Computed values

formula, case, method, aluminum-27 nuclear quadrupole coupling eQV_zz/h [MHz], local spin population from Voronoi analysis [electrons]
α-Al2O3, "oxygen divacancy (V_O–V_O), charge +1, spin 1/2, about Ci symmetry, nucleus: Al with 5 O at 1.84 to 1.95 Å, with the most spin, mean of 2 alike", r²SCAN on HSE06 geometries, 6.33, 0.178
AlN, "C–vacancy defect pair (C_N–V_N), charge -1, spin 1/2, about Cs symmetry, nucleus: Al with 2 N at 1.90 Å and 1 C at 1.92 Å, 3.15 Å from the atom with the most spin", PBEsol on HSE06 geometries, 12.2, 0.130